Calculated properties

crystal  symmetry  case  functional  result
HfZrTi2Ge4  Pmm2, no. 25  superlattice, 2/2 stacking  PBE  density 7.668 g/cm³; mean distance to the nearest neighbour 2.665 Å; lattice constant a 3.853 Å; lattice constant b 7.543 Å; lattice constant c 9.777 Å; mean distance from Hf to its 12 nearest neighbours 3.006 Å
Co2PdPtNi4  P2/m, no. 10  superlattice, 2/2 stacking  PBEsol  density 11.62 g/cm³; mean distance to the nearest neighbour 2.534 Å; lattice constant a 4.384 Å; lattice constant b 2.581 Å; lattice constant c 16.57 Å; β of the conventional cell 94.69 °
TiSiGe2  P-4m2  3 + 3 superlattice  PBE  density 3.909 g/cm³; mean distance to the nearest neighbour 2.461 Å; lattice constant a 3.974 Å; lattice constant c 17.85 Å; mean distance from Si to its 4 nearest neighbours 2.430 Å; mean distance from Ti to its 4 nearest neighbours 2.537 Å
AlGaB4N6  Pm, no. 6  superlattice, 2/2 stacking  r2SCAN  density 4.117 g/cm³; mean distance to the nearest neighbour 1.592 Å; lattice constant a 6.829 Å; lattice constant b 2.765 Å; lattice constant c 9.570 Å; β of the conventional cell 90.02 °
FeNiSeTe  P-6m2, no. 187  superlattice, 2/2 stacking  PBE  density 7.628 g/cm³; mean distance to the nearest neighbour 2.529 Å; lattice constant a 3.928 Å; lattice constant c 10.46 Å; mean distance from Fe to its 8 nearest neighbours 2.614 Å; mean distance from Ni to its 8 nearest neighbours 2.623 Å
CuAgIn2S4  P-4m2  2 + 2 superlattice  PBEsol  density 4.946 g/cm³; mean distance to the nearest neighbour 2.409 Å; lattice constant a 3.946 Å; lattice constant c 22.82 Å; mean distance from Cu to its 4 nearest neighbours 2.292 Å; mean distance from Ag to its 4 nearest neighbours 2.497 Å
Nb4AlGaC2  P-3m1, no. 164  superlattice, 2/2 stacking  PBE  density 7.015 g/cm³; mean distance to the nearest neighbour 2.351 Å; lattice constant a 3.125 Å; lattice constant c 27.57 Å; mean distance from Ga to its 12 nearest neighbours 2.983 Å; mean distance from Al to its 12 nearest neighbours 3.000 Å
TaNbC2  P-6m2  -  PBE  density 10.64 g/cm³; mean distance to the nearest neighbour 2.273 Å; lattice constant a 3.054 Å; lattice constant c 11.51 Å; mean distance from C to its 6 nearest neighbours 2.276 Å